Computed values

Crystal, Space group, System, Method, Remark, Result
Sn3AsTe2, C2/m, -, PET-OMat-S (machine-learned potential), -, bulk modulus K 44 GPa
ordered W0.5Mo2.5Al, P-4m2, "neutral vacancy on the W sublattice (V_W), 32-atom cell", PBEsol, -, "near-Fermi-level density of states (DOS, window half-width ≈ 0.4 eV) 0.543 states/eV per atom"
AlB3N2P2, Cm, "2D sheet, 1 layer", evGW0@r2SCAN, -, calculated energy gap 3.73 eV
ordered Sn0.1Ge0.3Si0.6, Imm2, -, LDA, -, calculated HOMO-LUMO energy gap ΔEHL 0.113 eV
ZrS2Br2, C2/m, "sheet, 1 layer", HISS, -, electron affinity 4.25 eV
ordered HgS0.25Se0.75, P3m1, "As incorporated on the S sublattice (As_S), 1 in 4", LDA, doubtful: it includes the strain energy of another functional's geometry, substitution energy 1.45 eV
PdZn7, Fm-3m, "Co incorporated on the Pd sublattice (Co_Pd), 1 in 4", LDA, doubtful, "near-Fermi-level density of states (DOS, window half-width ≈ 0.4 eV) 0.259 states/eV per atom"
ordered In0.25Ga0.75P0.5As0.5, P3m1, "neutral vacancy on the Ga sublattice (V_Ga) (next to 3 As and 1 P), 32-atom cell", r2SCAN, -, mean radial shift ⟨Δr⟩ of the defect's first neighbours (negative if inward) -0.070 Å; max. displacement of host atoms 0.099 Å